Simulation summary

Q: What does GGA-PBEsol give for Si substituting for C (next to 3 Hf and 3 W) in Hf3WAl2C2 (P3m1) (1 in 8)?
A: The substitution energy is 2.62 eV.

Q: What does GGA-PBE give for As-site Se (site 3 of 5) in trigonal Ga3Al3As5Sb (P3m1, no. 156) (1 in 15) (remark: doubtful)?
A: The substitution energy is 0.20 eV.